Computed values

Task: estimate the r2SCAN result for the Cu-for-W substitution at the coincidence interface of Si-terminated 3C-SiC(111) on tetragonal WSi$_2$(110) (solute on an W site 1.3 Å from the interface, one per 0.71 nm², 4:9 cell match, 0.2° rotation, SiC strain -1.7% and -2.5%) (remark: not checked against measurements; an idealized interface, with no sites tried inside the SiC).
Answer: energy of the segregated solute minus that of the solute on a substitutional site in bulk WSi$_2$ -1.99 eV

Task: estimate the r2SCAN result for substitutional Ti on the W sublattice at the (211) twin boundary in C11b WSi$_2$ (replacing W at the most compressed boundary site, coverage of one solute atom per 0.85 nm²) (remark: not checked against measurements).
Answer: energy of the segregated solute minus that of the solute on a substitutional site in bulk WSi$_2$ -0.02 eV

Task: estimate the PBEsol result for Sb substituting for Si at the coincidence interface of tetragonal WSi2(110) with N-terminated TiN(111) (one solute atom per 0.71 nm², matched at 4:9 surface cells, rotated by 0.2°, TiN strained by 1.2% and 0.4%) (remark: not checked against measurements; an idealized interface, with no sites tried inside the TiN).
Answer: energy change on moving the solute from a substitutional site in bulk WSi$_2$ to the most stable segregation site -2.00 eV